Calculated properties

Q: What does rev-vdW-DF2 give for the dissociation of adsorbed SiF3CH3 into adsorbed SiF2CH3 and F on Ru(0001) (remark: DFT didn't follow the whole path)?
A: The Si-F bond length in the transition state (breaking bond) is 2.22 Å, the ν_imag of the transition state (magnitude, slab frozen) is 124 cm⁻¹, the Q_ads^TS (Bader, net) is -0.64 e and the ZPVE correction to the forward barrier height is -0.05 eV.

Q: What does ωB97M-V without VV10//ωB97X-D3(BJ) give for gaseous SnEt2Cl2 (name: dichlorodiethyltin) (remark: not checked against measurements)?
A: The average static electronic dipole polarizability is 17.5 Å³.

Q: What does PBE0-D3(BJ) give for the gas-phase reaction Co(acac)(C2H4)2 + NH3 → Co(NH2)(C2H4)2 + Hacac (acac: acetylacetonato) (remark: not checked against measurements; a ground state's spin is unsure)?
A: The enthalpy of reaction at 298 K is 116.8 kJ mol⁻¹ and the entropy change of the reaction at 298 K and 1 bar is 45 J/(mol K).

Q: What does ωB97M-V//ωB97X-D3(BJ) give for the gas-phase dissociative electron attachment e⁻ + HfF(NMe2)2 → Hf(NMe2)2 + F⁻ (remark: not checked against measurements)?
A: The thermochemical threshold at 0 K is 3.31 eV.

Task: estimate the rev-vdW-DF2 on r²SCAN+rVV10 geometries result for one Ar atom on free-standing graphene with a six-atom hole (one ring) whose 6 rim atoms are replaced by N (remark: r2SCAN+rVV10 missed its lab check on the few such cases measured).
Answer: physisorption energy (negative if bound) -0.136 eV

Task: estimate the HSE06 + one-dimensional multiphonon theory result for the H–C complex (H_{i}–C_{Si}) in silicon (Si) (net spin 0 μB at charge +1 and 1 μB at charge 0) (remark: such values missed their lab check badly, and real capture can be far faster).
Answer: hole trapping cross-section at 300 K, direct multiphonon mechanism, trap charge 0 before capture 8e-16 cm², hole trapping cross-section at 150 K, direct multiphonon mechanism, trap charge 0 before capture 7.9e-16 cm², hole trapping cross-section at 450 K, direct multiphonon mechanism, trap charge 0 before capture 7.6e-16 cm², hole trapping coefficient at 300 K via direct multiphonon emission, trap charge state 0 prior to capture 1.2e-08 cm³/s and local Arrhenius activation energy of the cross-section for capturing a hole at charge 0, near 300 K 0.00 eV

Q: What does r²SCAN molecular dynamics give for the recoil ejection of O from the surface of bare rutile SnO2(110) (kick along the outward normal to the O atom, which has 2 O-Sn bonds to the surface and is outermost, 1.29 nm² cell at 0 K, one trajectory after a recoil of 6.169 eV)?
A: The force on oxygen directed back towards the surface at 6.53 fs is 4.99 eV/Å, the force on oxygen directed back towards the surface at 14.99 fs is 2.75 eV/Å, the force on oxygen directed back towards the surface at 26.75 fs is 1.69 eV/Å, the force on oxygen directed back towards the surface at 40.36 fs is 0.77 eV/Å and the force on oxygen directed back towards the surface at 61.36 fs is 0.19 eV/Å.

Q: What does LAK on r²SCAN geometries give for 4H-SiC:N (P63mc, [N] = 3.0×10²¹ cm⁻³, 6.25% of Si sites) (periodic array of neutral dopants, site beside 4 C (quasi-cubic), at the undoped r2SCAN lattice, site symmetry m, no spin-orbit coupling) (remark: not checked against measurements; another form is close in energy, and other methods may prefer it; the valence band edge is ill-defined)?
A: The calculated average position of the spin-majority impurity-derived gap band with respect to the valence band top is 0.85 eV, the calculated offset from the valence band maximum to the bottom of the majority-spin in-gap dopant band is 0.55 eV, the calculated upper edge of the majority-spin impurity band in the gap, measured from the valence band maximum is 1.14 eV, the occupation of the spin-up (majority) impurity band in the bandgap is 100 %, the fraction of the majority-spin in-gap impurity band localized on N is 32 % and the combined contribution of the sites adjacent to the N dopant to the spin-majority defect band in the gap is 37 %.

Task: estimate the HSE06-D3(BJ)//r²SCAN+rVV10 result for the reaction GeCl4 → GeCl3* + Cl* on clean Ge(100)-p(2×2) with buckled dimers (1.28 nm² cell) (remark: r2SCAN+rVV10 missed its lab check on barriers; a lower path may exist).
Answer: ΔE‡ (from the adsorbed state) 0.26 eV and transition-state energy relative to the separated reactants -0.40 eV

Task: estimate the optB88-vdW//rev-vdW-DF2 result for N2H4* dissociation to NH2NH* + H* on NH/Mo(110) with 7.1 NH species/nm² (1.12 nm² cell) (remark: the same calculation in rev-vdW-DF2 missed its lab check on clean surfaces' barriers; the layer has a lower arrangement that the search missed; the layer rearranges into a higher form than its reference, and a lower one may exist; the search may have missed a lower arrangement of the layer; any barrier to entering the layer is left out).
Answer: transition-state energy referenced to the vapor-phase reactant -0.38 eV

Q: What does DFT (r2SCAN) give for intact Hf–O bond near the amorphous HfO2/amorphous In2O3 interface (2.0 Å into the amorphous HfO2 from interface 1, total charge 0, reaction: Hf-O + H2 → Hf-H + H-O) (remark: one path at one site in one model; an end point may not be fully relaxed; not checked against measurements)?
A: The energy of the initial state with respect to the neutral site plus free H2 is 0.49 eV and the transition-state energy, E_TS, with the bare neutral site and H2 in the gas phase as the energy zero is 1.84 eV.

Task: estimate the CCSD(T)//ωB97X-D3(BJ) result for the gas-phase oxidative-addition pathway from PtCl2(CO) + H2 to PtH2Cl2(CO) (remark: the same calculation in ωB97M-V missed its lab check on activation energies; its basis overbinds saddles with such heavy atoms, so the barrier is probably too low).
Answer: singlet TS enthalpy at 298 K with respect to the isolated reactants (step 2 of 2) -14.3 kJ mol⁻¹